Computed values

We ran revPBE0 on nickel substituting for calcium (NiCa) in K2NiF4-type Ca2SiO4 in I4/mmm, #139 (with 10% nickel) and found that its calculated widest gap near the Fermi level is 4.948 eV, its calculated gap between filled and empty levels is 4.948 eV, its net spin moment of the cell is 2 μB and its largest spin moment on one atom is 1.762 μB.